With DFT-PBEsol, we obtain for Mn2 Ni5 Pd1 (space group Pmmm, #47) a density of states within about 0.2 eV of the Fermi level of 1.087 states/eV per atom, a spin polarisation near the Fermi level of 8.30 % and a largest spin moment on one atom of 3.212 μB. With DFT-PBE, we obtain for HfTiSi4 (space group F222) a volume of 15.3 Å³ per atom. With DFT-PBEsol, we obtain for ordered Ge0.25Si0.75O2 (space group P3, #143) a theoretical smallest direct gap of 4.747 eV. With DFT-PBEsol, we obtain for Co3 Ni1 Si4 (space group R3, #146) (at 1.5 GPa) a density of states within about 0.2 eV of the Fermi level of 0.386 states/eV per atom. Calculations on Al1 B2 N2 P1 (space group Cm, #8) with r²SCAN+rVV10 yield a volume of 13.3 Å³ per atom. Calculations on tetragonal perovskite barium metatitanate (at 8 GPa) with DFT-PBEsol yield a change in volume of -4.995 %. Calculations on CrTiNbN3 (space group P-3m1) (+3.6% uniaxial strain along [0001]) with WC yield a magnetic moment of 0.36 μB per atom. With LAK, we obtain for Pb2TeO5 (space group C2/c) (remark: doubtful: it includes the strain energy of another functional's geometry) a formation energy of -1.45 eV per atom.